Computed values

Compound, Symmetry, Case, Theory, Remark, Surface energy [J/m²], measured
triclinic Pb15 S48 V1, P1, (010) surface, r²SCAN+rVV10, -, 0.3, -
orthorhombic Cd1 Se1 Te4 Zn4, Imm2, (152) surface, r²SCAN+rVV10, -, 0.5, -
orthorhombic Ce1 Hf1 Ni2, Amm2, "(001) surface, spin-unpolarized", r²SCAN, -, 1.3, -
cubic In1 Nb1 O3, Fd-3m, (331) surface, r²SCAN, perhaps lowered by a distortion, 0.7, -
tetragonal Co5 Ru11, P4/mmm, (201) surface, r²SCAN, -, 2.6, -
monoclinic Lu2 O6 U1, P2/c, (013) surface, r²SCAN, -, 0.9, -
monoclinic Ca3 F40 Sr1 Ti8, Cm, (011) surface, r²SCAN, -, 0.2, -
weberite Ca2Sb2O7, -, (011) surface, r²SCAN, may be polar, 1.7, -
PtGa, P4/mmm, (112) surface, r²SCAN, -, 0.3, -
AgV4O10, Cm, (001) surface, r²SCAN, -, 0.2, -
triclinic Ca4 N4 Ti1, P-1, (110) surface, r²SCAN, -, 1.2, -
monoclinic Ir3 Ru2, C2/c, (22-1) surface, r²SCAN, -, 2.9, -
Hf2CuGe4, Cmcm, (150) surface, r²SCAN, -, 1.5, -
hexagonal close-packed Zr, -, (10-10) surface, r²SCAN+rVV10, -, 2.0, "Zr (α (hcp), P63/mmc): mean surface energy 1.9 J/m²"
Ag2SiS3, P21/c, (001) surface, r²SCAN, -, 0.2, -
orthorhombic Cu2 Hg1 S4 Si1, Pmn21, (120) surface, r²SCAN+rVV10, -, 0.4, -